First-principles data

formula & symmetry & case & theory & remark & result \\
\hline
AlH3(N(CH3)3) adsorbed on Rh(111) precovered with 9.9 F per nm² & - & 1.01 nm² cell & rev-vdW-DF2 & this method missed its lab check on clean surfaces; an adsorbed state may be short-lived; it may split as it lands & adsorption energy (negative values indicate binding) -3.58 eV; ΔΔE_ads vs. clean surface (positive = weaker binding) 0.44 eV \\
abstraction reaction SiCl(CH$_3$)$_3$ + GeH$_3$ → Si(CH$_3$)$_3$ + GeH$_3$Cl in the gas phase & - & - & ωB97M-V//ωB97X-D3(BJ) & - & κ$_{Eck}$ at 100 °C for the highest-lying TS 1; κ$_{Eck}$ at 200 °C for the highest-lying TS 1; κ$_{Eck}$ at 300 °C for the highest-lying TS 1; κ$_{Eck}$ at 400 °C for the highest-lying TS 1 \\
NH$_2$- and NH-containing a-Si$_3$N$_4$ in a rearranged atomic configuration & - & one impact of a neutral 50 eV Ar atom, 0° incidence, line of flight 1.32 Å from N located 3.1 Å under the top and 1.86 Å from N located 2.8 Å under the top, surface temperature 0 K, at the frame of greatest force on the projectile & RPBE on r2SCAN geometries & not checked against measurements; one trajectory, not a mean; a learned potential made the glass & potential energy U, with U = 0 for the slab at rest and the projectile infinitely far away 26.37 eV \\
amorphous In-Zn oxide (In:Zn = 2:1) & - & O atom (bonded to 2 In and 1 Zn; to 2 In and 2 Zn without the defect; 2.95 Å from the defect) at an O vacancy holding two H (charge +2; as one H on metal and a hydroxyl; the missing O was bonded to 3 In and 1 Zn; nearest metals In at 2.1 Å, In at 2.1 Å, In at 2.6 Å, Zn at 2.9 Å and In at 3.2 Å) & LAK on r2SCAN geometries & such values missed their lab check; a learned potential made the glass & ¹⁷O QCC (C_Q) 5.31 MHz \\
2-atom rhenium cluster supported on the bare (10$\bar{1}$0) surface of wurtzite ZnO & - & most favorable adsorption geometry found, cluster unreacted with the surface & r2SCAN+rVV10 & this method missed its lab check; rests on an intact structure that is metastable against reacting with the surface & average adatom–adatom binding energy per atom of the cluster, isolated-adatom reference (positive = attractive) 1.75 eV; energy to remove one atom from the cluster as an isolated adatom 3.51 eV; ΔE per atom relative to bulk metal 4.05 eV; E$_{bind}$ per atom, free-atom reference (positive = stable) 3.91 eV \\
a-InGaZnO (In:Ga:Zn = 1:4:1) & - & O atom (bonded to 2 Ga and 1 Zn; 3.78 Å from the defect) at an O vacancy holding two H (charge +2; as one H on metal and a hydroxyl; the missing O was bonded to 1 In, 1 Ga and 1 Zn; nearest metals Ga at 2.0 Å, In at 2.2 Å, Zn at 2.2 Å, Ga at 3.2 Å and Ga at 3.8 Å) & r2SCAN & not checked against measurements; a learned potential made the glass; without the cell's charged background, about 0.2 eV higher per unit of positive charge; with the core hole its sign may differ & initial-state O 1s binding energy relative to the average for oxygen in the defect-free film -0.70 eV; initial-state O 1s core-level shift (CLS) from the same atom's binding energy in the pristine structure -0.05 eV \\
atomic hydrogen on Ti(0001) & - & 1.9 H atoms per nm², energetically preferred site & rev-vdW-DF2 & magnetic, but relaxed without spin & largest host-lattice atomic displacement u$_{max}$ 0.07 Å; host strain energy E$_{strain}$ 0.03 eV \\
GaN(10-10), with one NH2 on each top Ga and one H on each top N & - & those unreacted N-H bonds that were held in place (13 per cell) around the step N-H* + SiMe3(NMe2) → N-SiMe3* + HNMe2, 1.0 nm² cell & finite-field PBEsol & not checked against measurements; another conformer than in r2SCAN+rVV10; the product may have lower forms; each bond is taken as a local mode & total integrated IR intensity of their stretching bands after the step (out-of-plane polarization) 70 km/mol \\
clean Mo(110) surface & - & surface Mo atom (bonded to 10 Mo, and to F of the adsorbate; level with the adsorbate-free surface's top heavy atom; one of 2 alike) beside intact adsorbed CF3, θ = 0.89 nm⁻² & r2SCAN ΔSCF on r2SCAN+rVV10 geometries & its lab check passed, but had no case like this & Mo 3d5/2 binding energy (referenced to the Fermi level, calibrated to one measured line) 227.80 eV; ΔBE(Mo 3d5/2) vs. the substrate peak -0.09 eV; initial-state term of ΔE$_B$(Mo 3d5/2) relative to the substrate line 0.06 eV; final-state contribution to the Mo 3d5/2 core-level shift relative to the substrate peak -0.15 eV \\
SiH$_2$I$_2$ on 1 ML H-capped Si(110) (one H atop each top Si) & - & molecular adsorption, coverage 0.80 nm⁻² & r2SCAN+rVV10 & - & slab deformation energy 0.00 eV; energy cost of distorting the adsorbate from its free geometry to its adsorbed geometry 0.00 eV; interaction energy of the deformed adsorbate and surface -0.36 eV; nonlocal correlation contribution to the adsorption energy (dispersion) -0.26 eV; adsorption ΔZPE 0.01 eV; maximum adsorbate vibrational wavenumber (harmonic approximation) 2259 cm^-1 \\
the reaction Al(N(CH3)2)(Me-amd)* → Al(Me-amd)* + N(CH3)2* on Al/Cu-terminated θ-CuAl2(101) & - & Me-amd: N,N'-dimethylacetamidinate & harmonic transition-state theory on RPBE//rev-vdW-DF2 & - & log10(k$_1$/s⁻¹), forward step, T = 200 °C 6.1; log10(k$_1$/s⁻¹), forward step, T = 300 °C 7.4; log10(k$_1$/s⁻¹), forward step, T = 400 °C 8.3; log10(k$_{rev}$/s⁻¹) at 300 °C, per site at unit coverages 12.2 \\
α-cristobalite SiO$_2$(101) with 4.9 Q³ silanols/nm² & - & N atom (in H3N2Ni; bonded to 2 H, N and Ni) of the adsorbed product of the step O-Ni(acac)* + N2H4 → O-Ni(NHNH2)* + Hacac (earlier: Ni(acac)2 binds at O-H and loses acac as Hacac), θ = 0.61 nm⁻² & PBEsol ΔSCF on r2SCAN+rVV10 geometries & its lab check passed, but had no case like this; the product may have lower forms & BE(N 1s) relative to E$_{vac}$ of the surface prior to adsorption (single-line experimental calibration) 408.01 eV \\
Mo diffusion along the coincidence interface of Ru(0001) with O-terminated α-quartz SiO2(0001) & - & 13:4 surface unit cells, twist angle 13.9°, in-plane strain in SiO$_2$ of -0.9% and -0.9% & r2SCAN & this method missed its lab check; an idealized interface; metastable, as the host can rebuild around the defect & ΔE of the Mo interstitial or interstitialcy vs. the most stable Mo configuration there 0.55 eV \\
a-Ga-Zn-O (cation ratio Ga:Zn = 2:1) & - & O atom (bonded to 3 Ga at 1.87 to 1.94 Å), non-defective cell, melt-quench realization 6 & r2SCAN & such values missed their lab check; a learned potential made the glass & ¹⁷O QCC (C_Q) 6.22 MHz; EFG asymmetry parameter η 0.24 \\
V2N & P-31m & dissolved Be, rich limits set by the pure elements or spontaneous vacancies, ignoring other compounds & PBEsol on r2SCAN geometries & not checked against measurements & equilibrium activation energy for diffusion by the interstitial mechanism, relative to its most stable site (V-rich limit) 2.72 eV; equilibrium activation energy for diffusion by the interstitial mechanism, relative to its most stable site (N-rich limit) 4.19 eV \\
O vacancy near the amorphous La$_2$O$_3$/amorphous HfO$_2$ interface & - & 2.2 Å from interface 2 in a-HfO$_2$, coordinated by 4 Hf & HISS & one site in one model; a metastable level in HSE06; the glass itself may hold the carrier; the same calculation in HSE06 missed its lab check & thermodynamic charge-state transition energy (0/-1) measured from the valence band top of amorphous La$_2$O$_3$ 4.63 eV; thermodynamic charge-state transition energy (-1/-2) measured from the valence band top of amorphous La$_2$O$_3$ 4.65 eV \\
formation of CHOH* and O* from HCOOH* on the Ru(10$\bar{1}$5) slab with Cp preadsorbed at a surface density of 1.8 nm⁻² & - & lateral cell area: 1.69 nm² & harmonic transition-state theory on r2SCAN+rVV10//rev-vdW-DF2 & the same calculation in rev-vdW-DF2 missed its lab check on clean surfaces' barriers & log10(k$_1$/s⁻¹), forward step, T = 200 °C 4.1; log10(k$_1$/s⁻¹), forward step, T = 300 °C 5.6; log10(k$_1$/s⁻¹), forward step, T = 400 °C 6.7; log10(k$_{rev}$/s⁻¹) at 300 °C, per site at unit coverages -2.8 \\
a-In-Ga-O (cation ratio In:Ga = 1:2) & - & O atom (bonded to 2 In and 1 Ga; 2.76 Å from the defect) at interstitial H (charge -1; as H on metal; nearest metals In at 1.9 Å, In at 2.0 Å, Ga at 3.2 Å, Ga at 3.2 Å and In at 3.5 Å) & HSE06 on r2SCAN geometries & such values missed their lab check; a learned potential made the glass; usually not the lowest form at this charge; includes a lasting rearrangement of the glass & ¹⁷O QCC (C_Q) 5.07 MHz \\
ordered Hf$_{0.5}$Zr$_{0.5}$O$_2$ & Pc & nearest-neighbor Si$_{Hf}$–Vac$_{O}$ pair, O site, CN = 2 Hf + 2 Zr, ⟨d⟩ = 2.19 Å, M = 1 μB (q = +1) and 0 μB (q = 0), metastable geometry for q = 0 & DD-r2SCAN & one charge is never the lowest (negative U) & ε(+/0) − E$_v$ 4.63 eV; E$_c$ − ε(+/0) 1.71 eV \\
ζ-niobium(V) oxide & - & N$_{O}$, 8f Wyckoff site, 2 Nb neighbours, mean distance 1.94 Å & r2SCAN & this charge state isn't settled & distance between N and its nearest neighbor O in the +7 charge state 1.20 Å; nitrogen displacement from the lattice site in the +7 charge state 2.74 Å; distance between N and its nearest neighbor O in the +5 charge state 1.22 Å; nitrogen displacement from the lattice site in the +5 charge state 1.78 Å; distance between N and its nearest neighbor O in the +2 charge state 1.29 Å; nitrogen displacement from the lattice site in the +2 charge state 0.81 Å \\
zinc-blende InP & F-43m & Se on P's site next to a vacancy of In, charge -1, spin 1/2, about Cs symmetry, nucleus: P with 4 In at 2.56 to 2.58 Å, 4.06 Å from the atom with the most spin, mean of 2 alike & HSE06 & the isotropic part lacks core polarization & A$_{iso}$(³¹P) 33.1 MHz; dipolar ³¹P hyperfine coupling T (A∥ = A$_{iso}$ + 2T) 15.7 MHz \\
Co(acac)2 adsorbed on Co/Si-terminated CoSi(100) precovered with 5.1 CH3 per nm² & - & 1.56 nm² cell, acac: acetylacetonate & RPBE//rev-vdW-DF2 & the same calculation in rev-vdW-DF2 missed its lab check on clean surfaces; it binds differently on the clean surface & ΔΔE_ads vs. clean surface (positive = weaker binding) 0.55 eV \\
gas-phase conversion of MoO$_2$I$_2$ to MoO$_2$(SiCl$_3$)I via silylation by Si$_2$Cl$_6$ with release of SiCl$_3$I & - & - & transition-state theory with Eckart tunneling on PW6B95-D3(BJ)//ωB97X-D3(BJ) & not checked against measurements; a lower saddle may exist & log10 k$_{HPL}$ at 100 °C (k in cm³/molecule/s) -45.3; log10 k$_{HPL}$ at 200 °C (k in cm³/molecule/s) -39.2; log10 k$_{HPL}$ at 300 °C (k in cm³/molecule/s) -35.1; log10 k$_{HPL}$ at 400 °C (k in cm³/molecule/s) -32.3 \\
aluminum nitride & - & nearest-neighbor B$_{Al}$–Zr$_{Al}$ pair, charge +1, C1 symmetry, local vibrational mode: the 3rd highest of 3 found about its light atoms, mostly of atoms other than the defect's B, in a phonon gap & HSE06 at r2SCAN's lattice & its lab check passed, but had no case like this; the structure may be metastable in r2SCAN; the defect has a further local mode, which wasn't calculated & mode frequency (harmonic) 593 cm^-1 \\